Calculated properties

| Crystal | Space group | System | Functional | Remark | Result |
|---|---|---|---|---|---|
| amorphous In-Zn-O with In:Zn = 1:1 | - | O atom (bonded to 2 In and 3 Zn; 3.18 Å from the defect) at an O vacancy holding one H (charge -1; as H on metal; the missing O was bonded to 2 In and 1 Zn; nearest metals In at 1.6 Å, In at 1.8 Å, Zn at 2.3 Å, In at 3.2 Å and In at 3.3 Å) | DFT (r2SCAN) | such values missed their lab check; a learned potential made the glass; the structure isn't a minimum in HSE06; it may ionize in a larger cell; metals trap two of the electrons, and in HSE06 such forms are almost never as stable as charge +1 | ¹⁷O QCC (C_Q) -1.95 MHz; EFG tensor asymmetry 0.86 |
| amorphous In-Ga-Zn oxide (In:Ga:Zn = 1:1:2) | - | Zn atom (bonded to 5 O; to 4 O without the defect; 2.65 Å from the defect) at interstitial H (charge +1; as a hydroxyl; nearest metals Zn at 2.5 Å, Zn at 2.6 Å, In at 2.7 Å, In at 2.8 Å and Ga at 2.9 Å) | HSE06 on r2SCAN geometries | such values missed their lab check; a learned potential made the glass; includes a lasting rearrangement of the glass | QCC C_Q for Zn-67 -31.9 MHz |
| solid Hf(thd)3(NO3) | - | molecular crystal, space group P-1, 2 formula units per primitive cell, an ordered model of a disordered crystal | r2SCAN-D4//rev-vdW-DF2 | the same calculation in rev-vdW-DF2 missed its lab check on differences between like compounds | sublimation energy at 0 K without ZPE 148.9 kJ mol⁻¹; sublimation enthalpy at 298 K from the static energy with a −2RT correction 143.9 kJ mol⁻¹; D4 dispersion contribution to the static sublimation energy 109.9 kJ mol⁻¹ |
| Br substituting for one Mo atom in the outermost plane of stepped Mo(321) | - | Br moves off-site on relaxation | rev-vdW-DF2 | - | vertical offset of Br above the highest atoms of the clean substrate 1.35 angstrom; Δr(Br) relative to the lattice site 2.02 angstrom; minimum Br–Mo interatomic distance 2.64 angstrom; Bader effective charge of Br -0.56 e; largest host-lattice atomic displacement u_max 0.17 angstrom |
| aqueous cleavage of the Si-O bond of Si(C3H7)(OH)2-OSiH3 (a cluster model of a low-k film or a silane's monolayer) by HF | - | extra explicit waters: 3, etchant: 1 M, mechanism: associative | LC-ωPBE-D3(BJ)/SMD//B3LYP-D4 | this method missed its lab check; the change with temperature is unreliable | lg(k/s⁻¹) per bond from Eyring theory at 80 °C and c(etchant) = 1 mol/L 1.1 |
| clean Co(0001) | - | surface Co atom (bonded to 9 Co, and to C of the adsorbate; level with the adsorbate-free surface's top heavy atom; one of 2 alike) beside reacted EtI (split into C2H5 (on Co) and I (on Co)), adsorbed at an areal density of 1.19/nm² | PBEsol ΔSCF on r2SCAN+rVV10 geometries | its lab check passed, but had no case like this; its calibration, in a metal, may not carry over; other products may be lower; about the mean of a spin-split line | Fermi-referenced Co 2p3/2 XPS binding energy calibrated to a single measured peak 778.22 eV |
| clean α-Al2O3(0001) surface | - | surface Al atom (bonded to 3 O, and to F of the adsorbate; 0.2 Å above the adsorbate-free surface's top heavy atom) beside intact adsorbed hexafluorobutadiene, adsorbed at an areal density of 0.73/nm² | r2SCAN ΔSCF on r2SCAN+rVV10 geometries | its lab check passed, but had no case like this | Al 2p3/2 BE shift from the substrate signal 0.32 eV; initial-state contribution to the substrate-referenced aluminum 2p3/2 binding-energy shift -0.12 eV; final-state contribution to the Al 2p3/2 core-level shift relative to the substrate peak 0.44 eV |
| 3C-SiC | #216 | zinc in an interstitial position, +2 charge state, 1 × 10²⁰ defects per cm³, excluding phonon scattering by free carriers | r2SCAN + T-matrix and Boltzmann transport | this method missed its lab check on dopants that give free carriers; the defect's scattering is probably a little low; may not be converged in the phonon mesh | phonon thermal conductivity at 300 K including only the defect's force-constant perturbation and not its mass 298 W m⁻¹ K⁻¹ |
| Mg in place of one Ti atom 4.5 Å below the Ti(0001) surface | - | - | rev-vdW-DF2 | magnetic, but relaxed without spin | vertical offset of Mg above the highest atoms of the clean substrate -4.46 angstrom; Δr(Mg) relative to the lattice site 0.06 angstrom; minimum Mg–Ti interatomic distance 2.91 angstrom; Bader effective charge of Mg 1.30 e; largest host-lattice atomic displacement u_max 0.08 angstrom |
| α-cristobalite SiO2(101) with 2.4 OSiMe3 and 2.4 OH per nm² | - | O atom (in C5H2F6O2; bonded to C, and to Si of the surface; accepting an H bond from O) of reacted hexafluoroacetylacetone (enol) (turned into C6H5F6O2 (with CH3 from the slab, on Si)), coverage 0.61 per nm² | PBEsol ΔSCF on r2SCAN+rVV10 geometries | not checked against measurements; one of several forms of this termination; other products may be lower | core-level O 1s binding-energy shift (relative to O bonded to C in gaseous Hhfac) -1.56 eV |
| amorphous SiCN:H with a hydrogen content of 39 at.% (simulation cell Si36N22C28H54) | - | reaction Si-C + CH3OH → Si-OCH3 + H-C of one molecule with one Si-C bond, single site chosen for a low-energy transition state: bond length 1.92 Å, Si under attack with 2 N and 2 C neighbors, departing C with 1 H and 3 Si neighbors and angles to the bond of 93°, 102° and 146° | PBE0-D3(BJ) on r2SCAN+rVV10 geometries | the same calculation in r2SCAN+rVV10 missed its lab check on reaction energies; the glass is a bond-switching model | ΔE_rxn (vs. free molecule + empty glass, negative = favourable) -1.08 eV |
| monoclinic InGaZnO4 | #10 | hydrogen in an interstitial position complexed with tungsten at the indium position, cations ordered, In site, first shell of 6 O with mean distance 2.19 Å, m_tot = 1 μB at q = +3 and 2 μB at q = +2 | DD-r2SCAN | the pair isn't bound at some charges; such barriers missed their lab check, and real ones can be far lower | nonradiative electron capture barrier in the Marcus approximation, charge state +3 before capture 0.02 eV; Marcus barrier for hole capture in charge state +2 0.89 eV |
| Ru(0001) surface reaction step Zn(C2H5)2Cl(s) + RuCl3(s) → Ru(C2H5)Cl3(s) + Zn(C2H5)Cl(s), with (s) denoting an adsorbed surface species | - | - | optB88-vdW//rev-vdW-DF2 | the same calculation in rev-vdW-DF2 missed its lab check; only an estimate, as no saddle converged; a reactant or product has no intact minimum | activation barrier with respect to the separately adsorbed reactants 0.05 eV |
| the aqueous cleavage of the Si-C bond of Si(OH)2F-CH3 (a cluster model of a low-k organosilicate) by OH⁻ | - | 3 further explicit waters, etchant at 1 mol/L, associative path | LC-ωPBE-D3(BJ)/SMD//B3LYP-D4 | this method missed its lab check; the change with temperature is unreliable | lg(k/s⁻¹) per bond from Eyring theory at 80 °C and c(etchant) = 1 mol/L -9.0 |
| the gas-phase dissociation SnH(OH)3 → SnH(OH)2 + OH | - | - | ωB97M-V//ωB97X-D3(BJ) | not checked against measurements | bond dissociation energy D_0 3.89 eV |
| B at the Σ3 [1-10] symmetric tilt grain boundary with (111) boundary plane in bcc W | - | solute in interstitial positions, 1.44 per nm² of boundary area | LAK + Landauer transport | the same calculation in r2SCAN missed its lab check on pure metals' clean boundaries; may not be converged | excess specific resistance relative to the clean boundary -0.060 fΩ m²; specific resistance 1.62 fΩ m²; average electron reflection coefficient 54.4 %; specific Landauer conductance (per unit area) 0.3363 ×10¹⁵ S/m² |
| bridged organosilica glass (SiCOH) with 25% CH2 and 75% O bridges (simulated as Si32C16O48H32) | - | one He atom, transition state of the bottleneck hop in one glass model, through a ring of 8 Si, 2 C and 6 O, centred 2.17 Å from the closest atom of the undistorted host, tightest contact 2.20 Å from guest He to host H | r2SCAN+rVV10 | the glass is a bond-switching model | guest harm. vib. freq. (highest, glass fixed) 430 cm^-1; 2nd highest harmonic eigenfrequency of the guest with the glass immobilised 260 cm^-1 |
| SiCl2F2* → SiCl2F* + F* on the Si/Ti-terminated C54-TiSi2(131) surface (lattice parameters a < b < c) | - | - | harmonic transition-state theory on r2SCAN+rVV10//rev-vdW-DF2 | the same calculation in rev-vdW-DF2 missed its lab check on barriers; DFT didn't follow the whole path | base-10 logarithm of the forward reaction rate constant in s⁻¹ at 200 °C 9.3; base-10 logarithm of the forward reaction rate constant in s⁻¹ at 300 °C 9.8; base-10 logarithm of the forward reaction rate constant in s⁻¹ at 400 °C 10.2; log10 of the reverse rate constant in s⁻¹ at 300 °C, per site at unit coverages -6.1; log10 of the reactive sticking probability at 300 °C -0.4 |
| O-vacancy defect in a-In-Ga-Zn-O of metal composition In:Ga:Zn = 5:1:3 (atomic) | - | averaged over samples, EF at the CBM, relative to ½O2 | DD-PBE0 | a learned potential made the glass; not checked against measurements | formation plus migration energy for long-range diffusion, from the lowest-energy site, charge state +2 3.50 eV |
| amorphous 2:1:1 indium-gallium-zinc oxide | - | O atom (bonded to 1 In and 2 Ga; 4.00 Å from the defect) at an O vacancy holding two H (charge 0; as two H on metals; the missing O was bonded to 3 In and 1 Zn; nearest metals In at 2.0 Å, In at 2.2 Å, In at 2.3 Å, Zn at 3.1 Å and Ga at 3.6 Å) | DFT (r2SCAN) | such values missed their lab check; a learned potential made the glass | ¹⁷O QCC (C_Q) 5.73 MHz; EFG tensor asymmetry 0.23 |
| clean Si0.75Ge0.25(001)-(2×1) with ain-plane = a_Si (ε = −1.0%) | - | reaction AsH3(g) → AsH2* + H* (dissociative adsorption) at the two atoms of one dimer (bare Ge and bare Ge), 2.36 nm² supercell | r2SCAN+rVV10 | one random arrangement of the alloy | ZPE contribution to the saddle-point energy relative to the separated reactants -0.03 eV; ZPE(product) − ZPE(separated reactants) 0.05 eV |
| Sn_Si substitutional defect at the (110) twin boundary in MnP-type NiSi | - | Γ = 1/0.68 atoms/nm² | RPBE | not checked against measurements; the fracture surfaces are metastable | solute-induced change in the work of separation per solute atom in the Rice-Wang model, lowest-energy site on either fracture surface (negative = embrittling) -1.57 eV |
| free pair of neutral potassium and lead atoms | - | lowest-energy electronic state found | scalar-relativistic r2SCAN | - | energy of the next electron configuration found above the lowest at 2.2 Å separation 0.18 eV; energy of the next electron configuration found above the lowest at 2.4 Å separation 0.65 eV |
| bare rutile SnO2(110) | - | ordered monolayer of the thiol C4H10S (R-SH → RS* + H*, R = butyl, H* on a surface anion), 3.11 molecules per nm², 2 per cell | r2SCAN+rVV10 on rev-vdW-DF2 geometries | not checked against measurements; sensitive to the slab's thickness | grafting energy per molecule from the vapour onto the ungrafted surface (favourable when negative) -2.31 eV |